Calculated properties

Crystal	System	Functional	Restoring force on the WF group at t = 177.03 fs [eV/Å]	Restoring force on the WF group at t = 239.14 fs [eV/Å]
pristine W(110) after an uptake of 3.5 F atoms nm⁻²	recoil ejection of WF from the surface, WF incl. shared ligands, outward surface-normal recoil of 11.69 eV (one trajectory), 10 W-W and 1 F-W surface bonds, W 1.57 Å below the top atom, 0.85 nm² cell, 0 K	r2SCAN molecular dynamics	1.07	0.46